Computed values

Crystal	Symmetry	System	Theory	Remark	Result
hydroxylated monoclinic HfO2(001), with 7.6 bridging OH per nm², then modified (added HF: 0.9 per nm²)	-	recoil ejection of F from the surface, F atom 0.08 Å below the topmost atom, with 1 F-Hf bond to the surface, recoil along the outward surface normal, 1.06 nm² cell, 0 K	PBEsol on r2SCAN geometries	not checked against measurements	unrelaxed binding energy of F (cost of removal as a neutral atom, all atoms fixed) 7.39 eV
tetragonal rutile stannic oxide	-	rhodium dopant on a tin site (Rh_Sn), spin magnetic moments of 2 and 1 μB in charge states +1 and 0, respectively	HISS	this method missed its lab check	ε(1+/0) − E_v 1.13 eV; E_c − ε(1+/0) 2.92 eV
Sn_Ga with added H near the a-HfO2/a-InGa3Zn2O8 interface	-	1.2 Å deep in a-InGa3Zn2O8, measured from interface 1	HSE06	one site in one model; a metastable level; the glass itself may hold the carrier; includes a wider rearrangement of the stack; its depth differs with its charge; this method missed its lab check	defect level (+1/0) above E_V of a-InGa3Zn2O8 2.64 eV
TaC	Fm-3m	In migration by the vacancy mechanism, on C's site, paired with a vacancy of C	PBEsol on r2SCAN geometries	not checked against measurements	vacancy–solute binding energy, positive for attraction 0.15 eV
MoC	P-6m2	Ir migration by the vacancy mechanism, on Mo's site, paired with a vacancy of Mo	RPBE on r2SCAN geometries	the same calculation in r2SCAN missed its lab check	E_a for diffusion at constant c_v 2.88 eV
the transition state for diffusion of S into the Si-terminated PtSi(011) surface	-	axes b < a < c, 1.3 S atoms/nm², between its most stable site on the surface and that up to 2.37 Å deep	rev-vdW-DF2	the saddle leads to a state with a displaced host atom	lower transverse-mode frequency of sulfur in the rigid-lattice approximation 289 cm⁻¹; ν_⊥(S) (higher of two modes perpendicular to the path, fixed host) 325 cm⁻¹
silicon vacancy near the interface of HfO2/SiO2 on the (110) surface of Si	-	6.5 Å into the Si from interface 4, the lower (110) face of Si against SiO2, at a site bonded to 4 Si, Fermi level at the VBM of Si, against Si	r²SCAN	one site in one model; a nearby site is lower; a lower state of another sort isn't counted; not checked against measurements	E_f (q = +2) 4.32 eV; E_f (q = +1) 4.01 eV; E_f (q = -1) 4.40 eV; E_f (q = -2) 5.08 eV
Cl/Al(111) at a coverage of 4.8 atoms/nm²	-	recoil ejection of AlCl from the surface, kick along the outward normal to the group fragment of 1 Al and 1 Cl as a whole, which has 3 Al-Cl bonds to the surface and whose Al lies 2.08 Å below the highest atom, 0.83 nm² cell at 0 K	r2SCAN+rVV10 on r2SCAN geometries	the same calculation in r2SCAN missed its lab check on differences between elements' cohesive energies	frozen-atom removal energy (to take neutral fragment of 1 Al and 1 Cl far away with every atom frozen) 5.91 eV
an N dangling bond (backed by three Ga) with added F near the interface of SiO2 on the polar faces of GaN	-	1.0 Å into the GaN from interface 2, the N face, (000-1), of GaN against SiO2	HISS	one site in one model; the site was built around H, so may be tight; a lower structure may be missing; not checked against measurements	binding energy of F relative to a free F atom (positive if bound), charge state 0 before and after binding 1.93 eV; binding energy with respect to free atomic fluorine (positive if favorable) for a Fermi level at the GaN valence band edge 1.93 eV
the aqueous cleavage of the Hf-O bond of Hf(OH)3-OZr(OH)3 (a cluster model of doped or mixed HfO2) by H3PO4	-	3 further explicit waters, etchant at 1 mol/L, a path on which the metal first binds the new group	B3LYP-D4/C-PCM	this method missed its lab check; the metal has fewer neighbors than in many solids, so may react far more easily than its film; the metal may hold too few waters; ωB97M-V's barriers on metals are below measured ones; forms with a further bridge, which can be much lower, were left out	Gibbs free energy increase at 25 °C between the two points that define the ωB97M-V barrier 53.2 kJ mol⁻¹
the aqueous cleavage of the Si-N bond of SiF2-NH in the ring SiF2NH(SiH2NH) (a cluster model of silicon nitride) by HF with H3O⁺	-	3 further explicit waters, etchant at 1 mol/L, its parts already together, associative path	LC-ωPBE-D3(BJ)/SMD//B3LYP-D4	this method missed its lab check; in ωB97M-V/SMD it lies below a neighboring minimum, so is no barrier from that side; a structure keeps a stray imaginary mode	Gibbs energy at 25 °C of the second transition state, where the silicon–nitrogen bond breaks, referenced to infinitely separated reactants -77.0 kJ mol⁻¹
elementary step CH3CH2OH* → CH3CH2O* + H* on CH2CHCH2-covered Rh(111) with 3.0 preadsorbed CH2CHCH2 per nm²	-	supercell area of 1.01 nm²	harmonic transition-state theory on r2SCAN+rVV10//rev-vdW-DF2	the same calculation in rev-vdW-DF2 missed its lab check on clean surfaces' barriers; the slab's lower magnetic state isn't used	base-10 logarithm of the forward reaction rate constant in s⁻¹ at 200 °C 7.3; base-10 logarithm of the forward reaction rate constant in s⁻¹ at 300 °C 8.1; base-10 logarithm of the forward reaction rate constant in s⁻¹ at 400 °C 8.7; log10 of the reverse rate coefficient in s⁻¹ per surface site at 300 °C, for unit coverages of the reacting species 5.3
substrate-free Hf0.5Zr0.5O2 film 6 cation layers thick, cut parallel to the (001) plane of the monoclinic P21/c crystal	-	layered Hf/Zr ordering, 3 adsorbed H2O per face, 27 Å² surface cell	r2SCAN+rVV10	not checked against measurements; some molecules are loosely bound and turn easily; sensitive to the arrangement of H	absolute value of the vacuum-level discontinuity across the film 1.14 eV; Δ(E_vac − E_VBM) relative to the bare film (bulk VBM, mean of the two faces) -1.13 eV
Si-site B complexed with H in the vicinity of the Si(001)–SiO2 interface	-	z = 0.6 Å into Si, with z = 0 at interface 1	HSE06	one site in one model; a metastable level; this method missed its lab check	E(-1/-2) − E_V, with E_V of Si 1.04 eV
wurtzite BeO	P63mc	Mg on Be's site, neutral	r2SCAN + T-matrix	not checked against measurements	first (lowest) phonon-scattering resonance frequency, from phase shifts, whether sharp or broad 6.7 THz
bilayer Ga2Te3 in the α-In2Se3 structure with oppositely polarized layers (octahedral sides inward, AbBcA BaCcB stacking)	-	sites labeled bottom to top, uppercase for anions and lowercase for cations	HSE06 on r2SCAN+rVV10 geometries	not checked against measurements; a layer's own planes slip at some shifts, so it may keep its form only by symmetry	calculated band gap 0.58 eV